DFT results

SiO2 layer on Si(001), Si dangling bond (backed by three Si, a centre of the Pb family) near the interface, 0.9 Å into the Si from interface 1, total charge 0, reaction: Si-H + H2O → Si-OH + H2 / RPBE + transition-state theory with a kT/h prefactor (remark: one path at one site in one model; not checked against measurements) / log10 of the zero-point-corrected reverse rate per second (at 125 °C): -11.5 / log10 of the zero-point-corrected reverse rate per second (at 400 °C): -1.3
near-interfacial oxygen vacancy in the HfO2/Si(001) system, 1.1 Å into the amorphous HfO2 from interface 1, the upper (001) face of Si against HfO2, total charge 0, reaction: the O vacancy + H2 → 2 H on its cations / RPBE + transition-state theory with a kT/h prefactor (remark: one path at one site in one model; the bonds that change differ from those named; more than one step, with one saddle converged; not checked against measurements) / log10 of the zero-point-corrected reverse rate per second (at 125 °C): 1.1 / log10 of the zero-point-corrected reverse rate per second (at 400 °C): 6.2
Si dangling bond backed by two C and one N near the nitrided SiO2/4H-SiC(11-20) interface, 0.6 Å into the 4H-SiC from interface 1, total charge 0, reaction: Si• + H2O → Si-OH + H / HISS + transition-state theory with a kT/h prefactor (remark: one path at one site in one model; the bonds that change differ from those named; not checked against measurements) / log10 of the zero-point-corrected reverse rate per second (at 125 °C): -1.8 / log10 of the zero-point-corrected reverse rate per second (at 400 °C): 4.5
a Ge dangling bond (backed by two Si and one Ge) near the interface of SiO2 on relaxed Si0.5Ge0.5(001), 0.5 Å into the Si0.5Ge0.5 from interface 2, total charge 0, reaction: Ge-H + NH3 → Ge-NH2 + H2 / r2SCAN+rVV10 + transition-state theory with a kT/h prefactor (remark: one path at one site in one model; an end point may not be fully relaxed; not checked against measurements) / log10 of the zero-point-corrected reverse rate per second (at 125 °C): 10.3 / log10 of the zero-point-corrected reverse rate per second (at 400 °C): 11.6
near-interface Si dangling bond backed by three Si, Al2O3 on Si(001), 0.9 Å into the Si from interface 1, the upper (001) face of Si against Al2O3, total charge 0, reaction: Si-H + NH3 → Si-NH2 + H2 / r2SCAN+rVV10 + transition-state theory with a kT/h prefactor (remark: one path at one site in one model; an end point may not be fully relaxed; more than one step, with one saddle converged; not checked against measurements) / log10 of the zero-point-corrected reverse rate per second (at 125 °C): -5.7 / log10 of the zero-point-corrected reverse rate per second (at 400 °C): 2.1
an N vacancy near the interface of SiO2 on the polar faces of Al0.25Ga0.75N, 0.7 Å into the Al0.25Ga0.75N from interface 2, the N face, (000-1), of Al0.25Ga0.75N against SiO2, total charge +2, reaction: H in the N vacancy → the vacancy + H on a nearby anion / r2SCAN + transition-state theory with a kT/h prefactor (remark: one path at one site in one model; may include a change elsewhere in the stack; the products have a lower arrangement; not checked against measurements) / log10 of the zero-point-corrected reverse rate per second (at 125 °C): -4.2 / log10 of the zero-point-corrected reverse rate per second (at 400 °C): 3.0
near-interface O vacancy in Al2SiO5/GaN(0001), 2.4 Å into the amorphous Al2SiO5 from interface 1, the Ga face, (0001), of GaN against Al2SiO5, total charge 0, reaction: Si-Si + H2 → Si-H + H-Si / RPBE + transition-state theory with a kT/h prefactor (remark: one path at one site in one model; not checked against measurements) / log10 of the zero-point-corrected reverse rate per second (at 125 °C): -12.1 / log10 of the zero-point-corrected reverse rate per second (at 400 °C): -1.6
near-interface V_O, amorphous SiO2 on 1L MoS2, 4.5 Å into the amorphous SiO2 from interface 1, total charge 0, reaction: Si-Si + H2O → Si-OH + H-Si / HISS + transition-state theory with a kT/h prefactor (remark: one path at one site in one model; may include a change elsewhere in the stack; the products have a lower arrangement; not checked against measurements) / log10 of the zero-point-corrected reverse rate per second (at 125 °C): -25.5 / log10 of the zero-point-corrected reverse rate per second (at 400 °C): -9.6
an As dangling bond (backed by one As, one Ga and one In) near the interface of Al2O3 on As-terminated In0.5Ga0.5As(001), 1.4 Å into the In0.5Ga0.5As from interface 2, the lower As-terminated (001) face of In0.5Ga0.5As against Al2O3, total charge 0, reaction: As-H + H′2 → As-H′ + HH′ / HSE06 + transition-state theory with a kT/h prefactor (remark: one path at one site in one model; an end point may not be fully relaxed; more than one step, with one saddle converged; not checked against measurements) / log10 of the zero-point-corrected reverse rate per second (at 125 °C): 3.0 / log10 of the zero-point-corrected reverse rate per second (at 400 °C): 7.3
a regular O atom near the interface of SiO2 on Si0.75Ge0.25(001) strained to Si, 0.5 Å into the amorphous SiO2 from interface 2, total charge +1, reaction: H in a bond of the channel → H on the interface's O / HSE06 + transition-state theory with a kT/h prefactor (remark: one path at one site in one model; an end point may not be fully relaxed; more than one step, with one saddle converged; not checked against measurements) / log10 of the zero-point-corrected reverse rate per second (at 125 °C): 0.4 / log10 of the zero-point-corrected reverse rate per second (at 400 °C): 5.7
oxygen vacancy near the a-Y2O3/a-SiO2 interface, 1.3 Å into the amorphous Y2O3 from interface 1, total charge 0, reaction: among the atoms of the O vacancy + H2, a step that breaks Y-O, Y-H, Y-O and Y-H and forms Y-H, Y-O, Y-H and Y-H / HSE06 + transition-state theory with a kT/h prefactor (remark: one path at one site in one model; a more direct path may be much lower; an end point may not be fully relaxed; more than one step, with one saddle converged; the path dips below its end; not checked against measurements) / log10 of the zero-point-corrected reverse rate per second (at 125 °C): -2.9 / log10 of the zero-point-corrected reverse rate per second (at 400 °C): 3.8
N3≡Ga• dangling bond near the HfO2/GaN(0001) interface, 0.7 Å into the GaN from interface 1, the Ga face, (0001), of GaN against HfO2, total charge 0, reaction: Ga• + NH3 → Ga-NH2 + H / HISS + transition-state theory with a kT/h prefactor (remark: one path at one site in one model; the released atom ends up bonded, not free; the path may cross electronic states; an end point may not be fully relaxed; may include a change elsewhere in the stack; more than one step, with one saddle converged; the products have a lower arrangement; the end differs between HSE06 and r2SCAN; not checked against measurements) / log10 of the zero-point-corrected reverse rate per second (at 125 °C): -1.1 / log10 of the zero-point-corrected reverse rate per second (at 400 °C): 4.8
near-interfacial oxygen vacancy in the HfSiO4/Si(001) system, 7.1 Å into the amorphous HfSiO4 from interface 1, the upper (001) face of Si against HfSiO4, total charge +1, reaction: H in the O vacancy → the vacancy + H on a nearby anion / HSE06 + transition-state theory with a kT/h prefactor (remark: one path at one site in one model; the products have a lower arrangement; not checked against measurements) / log10 of the zero-point-corrected reverse rate per second (at 125 °C): 9.1 / log10 of the zero-point-corrected reverse rate per second (at 400 °C): 10.9
O monovacancy near the interface of ZnO(11-20) capped with amorphous Al2O3, 5.5 Å into the ZnO from interface 1, total charge +2, reaction: H in the O vacancy + H on a nearby anion → the vacancy + H2 / HISS + transition-state theory with a kT/h prefactor (remark: one path at one site in one model; not checked against measurements) / log10 of the zero-point-corrected reverse rate per second (at 125 °C): 7.1 / log10 of the zero-point-corrected reverse rate per second (at 400 °C): 9.7